Computed values

| compound | symmetry | case | functional | energy difference ΔE with respect to the unstrained lattice [meV/atom] | average in-plane normal stress (+ tensile, − compressive) [GPa] |
|---|---|---|---|---|---|
| AlIn3N3As | Pm | +2.4% (100) biaxial strain | LDA | 13.13 | 5.122 |